First-principles data

Formula; Symmetry; System; Functional; Remark; Result
Hg₆S₃Se₂Te; R3m; -; DFT (r2SCAN); -; enthalpy of formation -0.2 eV/atom
WSO₆; Cmmm; -; DFT (PBEsol); -; conduction-band effective mass 0.56 m0
In₂AlGaSe₄; P1; under biaxial strain of +1.6% in the (010) plane; TM; -; conduction-band effective mass 0.19 m0
SrFe₂Se₆; P3̄1m; P = 1.5 GPa; DFT (r2SCAN); doubtful: it relaxed to a cell whose proportions differ from the given one's by over 8%; total magnetic moment per atom 0.5 μB per atom
Ni₃In; P6₃/mmc; P = 4 GPa; hybrid DFT (HSE06); doubtful; volume per atom 13 Å³ per atom
Au₈Pb₂Sb; C2/m; -; PET-MAD-S 1.6 (machine-learned potential); -; lowest optical phonon frequency at Γ (imaginary shown as negative) 17.69 cm-1
HfTi2VO8; C222; -; DFT (LDA); -; total magnetic moment per atom 0.1 μB per atom
YFe2O6; P-31m; -; optB88-vdW+U+SOC; -; total magnetic moment per atom 0.8 μB per atom
YAlGaN₃; Imm2; -; PET-OMat-S (machine-learned potential); without LO-TO splitting; highest phonon wavenumber at q = 0 (without LO–TO splitting) 608 cm-1
GaScAl₂N₄; I4̄m2; -; PET-OMAD-S (machine-learned potential); -; enthalpy of formation -1.2 eV/atom
Ti₈Fe₃Ag; P4/mmm; -; MS-PBEl; doubtful: it includes the strain energy of another functional's geometry; enthalpy of formation -0.2 eV/atom
SrCaSnGeSe4; P1; -; HISS; doubtful: it includes the strain energy of another functional's geometry; total energy with respect to the P2/m-ordered phase -39.46 meV atom⁻¹